First-principles data

Compound  Symmetry  Case  Method  Remark  Result
Co2AlSi2  P-3m1, no. 164  In substituting for Si, 1 out of 18  DFT-r2SCAN  -  near-Fermi-level density of states (DOS, window half-width ≈ 0.4 eV) 0.366 states/eV per atom
In6Ga2Te3Se5  P3m1, no. 156  neutral Se vacancy (site 4 of 5), 48-atom simulation cell, with respect to the elemental phases  PBEsol+D3  doubtful: it includes the strain energy of another functional's geometry  formation energy E_f 2.80 eV